Calculations on an O atom (bonded to 3 Ga; 2.71 Å from the defect) at an O vacancy with one H 4.0 Å away (charge +1; as H on metal; the missing O was bonded to 3 Ga; the metals nearest to the vacant site are Ga at 1.7 Å, Ga at 2.1 Å, Ga at 2.4 Å, Ga at 3.0 Å and Ga at 3.4 Å) in amorphous Ga-Zn oxide (Ga:Zn = 5:1) with HSE06 on r2SCAN geometries (remark: such values missed their lab check; a learned potential made the glass; includes a lasting rearrangement of the glass) yield a ¹⁷O QCC (C_Q) of 5.67 MHz.

Calculations on an O atom (bonded to 2 In and 2 Zn; 3.26 Å from the defect) at an O vacancy (charge +2; the missing O was bonded to 1 In and 3 Zn; nearest metals Zn at 1.9 Å, Zn at 2.3 Å, Zn at 2.4 Å, In at 2.5 Å and In at 3.3 Å) in amorphous oxide of In and Zn in the atomic ratio 2:1 with LAK on r2SCAN geometries (remark: such values missed their lab check; a learned potential made the glass) yield a ¹⁷O QCC (C_Q) of 1.74 MHz.

Calculations on an O atom (bonded to 1 In and 2 Ga; 3.51 Å from the defect) at interstitial H (charge -1; as a hydroxyl; nearest metals Ga at 2.4 Å, Ga at 2.5 Å, Ga at 2.8 Å, In at 2.9 Å and In at 3.2 Å) in amorphous In-Ga oxide (In:Ga = 1:2) with r2SCAN (remark: such values missed their lab check; a learned potential made the glass; metals trap two of the electrons, and in HSE06 such forms are almost never as stable as charge +1; includes a lasting rearrangement of the glass) yield a ¹⁷O QCC (C_Q) of 4.46 MHz and an asymmetry parameter η of the electric field gradient tensor of 0.25.

Calculations on an O atom (bonded to 2 In, 1 Ga and 1 Zn at 1.90 to 2.47 Å) in a-InGaZnO (In:Ga:Zn = 2:3:1) (sample 8, generated by quenching, no defect introduced) with r2SCAN (remark: such values missed their lab check; a learned potential made the glass) yield a ¹⁷O QCC (C_Q) of -3.08 MHz and an asymmetry parameter η of the electric field gradient tensor of 0.82.

With r2SCAN, we obtain for an O atom (bonded to 1 Ga and 3 Zn; 2.84 Å from the defect) at an O vacancy (charge 0; the missing O was bonded to 1 Ga and 2 Zn; nearest metals Ga at 1.5 Å, Zn at 1.8 Å, Zn at 2.1 Å, Ga at 2.8 Å and Ga at 3.3 Å) in amorphous oxide of Ga and Zn in the atomic ratio 1:1 (remark: such values missed their lab check; a learned potential made the glass) a ¹⁷O QCC (C_Q) of 3.38 MHz and an asymmetry parameter η of the electric field gradient tensor of 0.40.

Calculations on an O atom (bonded to 3 Ga; 3.99 Å from the defect) at interstitial H (charge +1; as a hydroxyl; nearest metals Zn at 2.3 Å, Ga at 2.4 Å, Zn at 2.8 Å, Ga at 3.0 Å and Ga at 3.1 Å) in amorphous Ga-Zn oxide (Ga:Zn = 2:1) with r2SCAN (remark: such values missed their lab check; a learned potential made the glass) yield a ¹⁷O QCC (C_Q) of 5.03 MHz and an asymmetry parameter η of the electric field gradient tensor of 0.48.

Calculations on an O atom (bonded to 1 In and 2 Ga at 1.86 to 2.20 Å) (the higher in coupling of 2 such) in amorphous oxide of In and Ga in the atomic ratio 1:5 (sample 8, generated by quenching, no defect introduced) with r2SCAN (remark: such values missed their lab check; a learned potential made the glass) yield a ¹⁷O QCC (C_Q) of 4.89 MHz and an asymmetry parameter η of the electric field gradient tensor of 0.31.

Calculations on an O atom (bonded to 2 In and 1 Ga; 3.21 Å from the defect) at interstitial H (charge -1; as a hydroxyl; nearest metals Ga at 2.7 Å, Ga at 2.7 Å, In at 2.8 Å, In at 2.8 Å and Ga at 3.2 Å) in amorphous oxide of In and Ga in the atomic ratio 3:1 with LAK on r2SCAN geometries (remark: such values missed their lab check; a learned potential made the glass; metals trap two of the electrons, and in HSE06 such forms are almost never as stable as charge +1; includes a lasting rearrangement of the glass) yield a ¹⁷O QCC (C_Q) of 4.63 MHz.

Calculations on an O atom (bonded to 2 In and 1 Ga; 3.29 Å from the defect) at interstitial H (charge -1; as a hydroxyl; nearest metals In at 2.6 Å, Zn at 2.6 Å, In at 2.7 Å, Ga at 2.8 Å and Ga at 3.0 Å) in amorphous In-Ga-Zn oxide (In:Ga:Zn = 3:2:1) with HSE06 on r2SCAN geometries (remark: such values missed their lab check; a learned potential made the glass; it may ionize in a larger cell; metals trap two of the electrons, and in HSE06 such forms are almost never as stable as charge +1) yield a ¹⁷O QCC (C_Q) of 5.00 MHz.

Calculations on an O atom (bonded to 3 In; 3.25 Å from the defect) at an O vacancy holding two H (charge 0; as two H on metals; the missing O was bonded to 3 In; nearest metals In at 2.2 Å, In at 2.3 Å, In at 2.4 Å, In at 3.2 Å and In at 3.2 Å) in amorphous In2O3 with HSE06 on r2SCAN geometries (remark: such values missed their lab check; a learned potential made the glass) yield a ¹⁷O QCC (C_Q) of 6.47 MHz.

Calculations on an O atom (bonded to 2 In and 2 Zn at 1.97 to 2.28 Å) in a-InGaZnO (In:Ga:Zn = 2:1:3) (sample 5, generated by quenching, no defect introduced) with HSE06 on r2SCAN geometries (remark: such values missed their lab check; a learned potential made the glass) yield a ¹⁷O QCC (C_Q) of -3.59 MHz.

With LAK on r2SCAN geometries, we obtain for an O atom (bonded to 2 In and 1 Zn; to 3 In and 1 Zn without the defect; 2.76 Å from the defect) at an O vacancy with one H 3.2 Å away (charge -1; as H on metal; the missing O was bonded to 1 In, 1 Ga and 1 Zn; the metals nearest to the vacant site are In at 1.7 Å, In at 2.0 Å, In at 2.3 Å, Zn at 2.3 Å and Zn at 3.7 Å) in a-InGaZnO (In:Ga:Zn = 5:1:6) (remark: such values missed their lab check; a learned potential made the glass; the structure isn't a minimum in HSE06; metals trap two of the electrons, and in HSE06 such forms are almost never as stable as charge +1) a ¹⁷O QCC (C_Q) of 4.16 MHz.

Calculations on an O atom (bonded to 1 In and 3 Zn at 1.95 to 2.21 Å) in amorphous oxide of In and Zn in the atomic ratio 1:2 (sample 5, generated by quenching, no defect introduced) with r2SCAN (remark: such values missed their lab check; a learned potential made the glass) yield a ¹⁷O QCC (C_Q) of -1.76 MHz and an asymmetry parameter η of the electric field gradient tensor of 0.57.

With LAK on r2SCAN geometries, we obtain for an O atom (bonded to 2 Ga and 2 Zn; to 2 Ga and 1 Zn without the defect; 3.94 Å from the defect) at an O vacancy with one H 2.8 Å away (charge -1; as H on metal; the missing O was bonded to 1 Ga and 2 Zn; the metals nearest to the vacant site are Zn at 1.5 Å, Ga at 1.6 Å, Zn at 1.9 Å, Zn at 3.2 Å and Zn at 3.5 Å) in amorphous oxide of Ga and Zn in the atomic ratio 1:5 (remark: such values missed their lab check; a learned potential made the glass; metals trap two of the electrons, and in HSE06 such forms are almost never as stable as charge +1) a ¹⁷O QCC (C_Q) of 2.93 MHz.

Calculations on an O atom (bonded to 1 In and 3 Zn; to 1 In and 2 Zn without the defect; 2.98 Å from the defect) at an O vacancy (charge 0; the missing O was bonded to 2 In and 2 Zn; nearest metals In at 1.7 Å, Zn at 1.9 Å, Zn at 2.1 Å, In at 2.9 Å and Zn at 3.2 Å) in amorphous oxide of In and Zn in the atomic ratio 1:5 with HSE06 on r2SCAN geometries (remark: such values missed their lab check; a learned potential made the glass; it may ionize in a larger cell; the sign means little, as η is near 1) yield a ¹⁷O QCC (C_Q) of -1.39 MHz.

Calculations on an O atom (bonded to 3 In; 3.24 Å from the defect) at interstitial H (charge -1; as a hydroxyl; nearest metals Zn at 2.4 Å, Zn at 2.4 Å, Zn at 2.5 Å, In at 2.5 Å and In at 3.1 Å) in amorphous oxide of In and Zn in the atomic ratio 5:1 with r2SCAN (remark: such values missed their lab check; a learned potential made the glass; metals trap two of the electrons, and in HSE06 such forms are almost never as stable as charge +1; includes a lasting rearrangement of the glass; the sign means little, as η is near 1) yield a ¹⁷O QCC (C_Q) of 3.90 MHz and an asymmetry parameter η of the electric field gradient tensor of 0.92.

Calculations on an O atom (bonded to 1 Ga and 3 Zn at 1.85 to 2.19 Å) in amorphous In-Ga-Zn oxide (In:Ga:Zn = 1:1:4) (defect-free, quenched sample 5) with HSE06 on r2SCAN geometries (remark: such values missed their lab check; a learned potential made the glass) yield a ¹⁷O QCC (C_Q) of -3.05 MHz.

With LAK on r2SCAN geometries, we obtain for an O atom (bonded to 3 Ga; 2.86 Å from the defect) at an O vacancy (charge 0; the missing O was bonded to 3 Ga; nearest metals Ga at 1.7 Å, Ga at 1.7 Å, Ga at 2.1 Å, Ga at 3.1 Å and Ga at 3.2 Å) in a-Ga2O3 (remark: such values missed their lab check; a learned potential made the glass) a ¹⁷O QCC (C_Q) of 5.36 MHz.

Calculations on an O atom (bonded to 3 In and 1 Ga at 1.84 to 2.49 Å) in a-InGaZnO (In:Ga:Zn = 3:1:1) (sample 5, generated by quenching, no defect introduced) with HSE06 on r2SCAN geometries (remark: such values missed their lab check; a learned potential made the glass; the sign means little, as η is near 1) yield a ¹⁷O QCC (C_Q) of 3.77 MHz.

Calculations on an O atom (bonded to 3 In at 2.06 to 2.11 Å) in amorphous In-Ga-Zn oxide (In:Ga:Zn = 10:1:1) (defect-free, quenched sample 5) with r2SCAN (remark: such values missed their lab check; a learned potential made the glass) yield a ¹⁷O QCC (C_Q) of 4.00 MHz and an asymmetry parameter η of the electric field gradient tensor of 0.36.

With LAK on r2SCAN geometries, we obtain for an O atom (bonded to 1 In and 3 Ga; 3.14 Å from the defect) at two interstitial H from a split H2 (charge 0; as one H on metal and a hydroxyl; the metals nearest to either H are In at 1.7 Å, Zn at 2.5 Å, Ga at 2.6 Å, In at 2.6 Å and Ga at 3.0 Å) in a-InGaZnO (In:Ga:Zn = 2:1:1) (remark: such values missed their lab check; a learned potential made the glass; the structure isn't a minimum in HSE06) a ¹⁷O QCC (C_Q) of 1.71 MHz.

With HSE06 on r2SCAN geometries, we obtain for an O atom (bonded to 1 In and 3 Zn; 3.83 Å from the defect) at interstitial H (charge -1; as H on metal; nearest metals Zn at 1.6 Å, Zn at 1.7 Å, Zn at 2.8 Å, Zn at 3.1 Å and Zn at 3.2 Å) in amorphous oxide of In and Zn in the atomic ratio 1:3 (remark: such values missed their lab check; a learned potential made the glass; usually not the lowest form at this charge; includes a lasting rearrangement of the glass) a ¹⁷O QCC (C_Q) of -1.73 MHz.

With HSE06 on r2SCAN geometries, we obtain for an O atom (bonded to 1 In and 3 Zn at 1.90 to 2.13 Å) in amorphous oxide of In and Zn in the atomic ratio 1:1 (sample 7, generated by quenching, no defect introduced) (remark: such values missed their lab check; a learned potential made the glass; the sign means little, as η is near 1) a ¹⁷O QCC (C_Q) of -1.11 MHz.

Calculations on an O atom (bonded to 1 In and 2 Ga at 1.81 to 2.13 Å) in a-InGaZnO (In:Ga:Zn = 1:2:1) (sample 7, generated by quenching, no defect introduced) with r2SCAN (remark: such values missed their lab check; a learned potential made the glass) yield a ¹⁷O QCC (C_Q) of 5.88 MHz and an asymmetry parameter η of the electric field gradient tensor of 0.39.

Calculations on an O atom (bonded to 3 In and 1 Zn; 3.07 Å from the defect) at an O vacancy (charge +2; the missing O was bonded to 2 In and 1 Zn; nearest metals In at 2.2 Å, In at 2.3 Å, Zn at 2.5 Å, Zn at 2.9 Å and Ga at 3.5 Å) in a-InGaZnO (In:Ga:Zn = 2:1:2) with HSE06 on r2SCAN geometries (remark: such values missed their lab check; a learned potential made the glass) yield a ¹⁷O QCC (C_Q) of -1.02 MHz.

Calculations on an O atom (bonded to 2 In and 1 Ga at 1.86 to 2.18 Å) in amorphous In-Ga oxide (In:Ga = 1:1) (defect-free, quenched sample 7) with HSE06 on r2SCAN geometries (remark: such values missed their lab check; a learned potential made the glass) yield a ¹⁷O QCC (C_Q) of 5.33 MHz.

With HSE06 on r2SCAN geometries, we obtain for an O atom (bonded to 1 In and 2 Zn; 2.64 Å from the defect) at interstitial H (charge -1; as H on metal; nearest metals Ga at 1.7 Å, In at 1.9 Å, Zn at 2.8 Å, Zn at 2.9 Å and Zn at 3.2 Å) in a-InGaZnO (In:Ga:Zn = 1:1:2) (remark: such values missed their lab check; a learned potential made the glass; usually not the lowest form at this charge) a ¹⁷O QCC (C_Q) of 4.42 MHz.

With LAK on r2SCAN geometries, we obtain for an O atom (bonded to 1 In and 3 Ga; 3.63 Å from the defect) at an O vacancy (charge 0; the missing O was bonded to 1 In and 2 Ga; nearest metals In at 1.8 Å, Ga at 1.8 Å, Ga at 2.7 Å, Ga at 3.0 Å and In at 3.6 Å) in amorphous oxide of In and Ga in the atomic ratio 2:1 (remark: such values missed their lab check; a learned potential made the glass; the structure isn't a minimum in HSE06; it may ionize in a larger cell) a ¹⁷O QCC (C_Q) of 3.95 MHz.

Calculations on an O atom (bonded to 2 Ga and 1 Zn at 1.84 to 2.04 Å) in a-InGaZnO (In:Ga:Zn = 1:4:1) (sample 6, generated by quenching, no defect introduced) with r2SCAN (remark: such values missed their lab check; a learned potential made the glass) yield a ¹⁷O QCC (C_Q) of 4.18 MHz and an asymmetry parameter η of the electric field gradient tensor of 0.64.

Calculations on an O atom (bonded to 1 In, 1 Ga and 2 Zn; 2.55 Å from the defect) at an O vacancy (charge 0; the missing O was bonded to 2 Ga and 1 Zn; nearest metals Ga at 1.5 Å, Ga at 1.5 Å, Zn at 2.0 Å, Ga at 2.9 Å and Zn at 3.5 Å) in a-InGaZnO (In:Ga:Zn = 1:3:2) with HSE06 on r2SCAN geometries (remark: such values missed their lab check; a learned potential made the glass) yield a ¹⁷O QCC (C_Q) of -1.84 MHz.

Calculations on an O atom (bonded to 2 Ga and 1 Zn; 3.75 Å from the defect) at interstitial H (charge +1; as a hydroxyl; nearest metals Ga at 2.5 Å, Zn at 2.5 Å, Zn at 2.8 Å, Ga at 3.0 Å and Zn at 3.3 Å) in amorphous oxide of Ga and Zn in the atomic ratio 1:2 with LAK on r2SCAN geometries (remark: such values missed their lab check; a learned potential made the glass; includes a lasting rearrangement of the glass) yield a ¹⁷O QCC (C_Q) of 5.25 MHz.